Calculated properties

amorphous InGaZnO4 (cooled at 270 K/ps), O atom (bonded to 1 In and 3 Zn; 3.68 Å from the defect) at interstitial H (charge +1; as a hydroxyl; nearest metals In at 2.7 Å, Zn at 2.8 Å, In at 2.8 Å, In at 3.1 Å and In at 3.1 Å)
functional: r²SCAN
remark: such values missed their lab check; a learned potential made the glass; includes a lasting rearrangement of the glass
C_Q(¹⁷O): 1.21 MHz
EFG tensor asymmetry: 0.39